First-principles data

TeSe2 (P-1) by r²SCAN+rVV10 => shear modulus 14 GPa, Young's modulus 33 GPa
As₂S₃ (C2, #5) by r²SCAN+rVV10 => shear modulus 12 GPa, Young's modulus 29 GPa; vs experiment: As2S3 (amorphous): shear modulus = 6.1 GPa, Young's modulus = 15.9 GPa (298 K)